Calculated properties

the aqueous cleavage of the Si-B bond of SiH2(OH)-BH3⁻ (a cluster model of boron-doped silicon) by water (helped by NH3) (3 further explicit waters, etchant at 1 mol/L, direct path with no adduct) was studied in ωB97M-V/C-PCM//B3LYP-D4 (remark: this method missed its lab check), where its Gibbs energy barrier at 25 °C (largest rise from the reactants or any minimum reached first) equals 146.9 kJ/mol and its log10 of the Eyring rate per bond in s⁻¹ (25 °C, 1 mol/L of etchant) equals -12.9.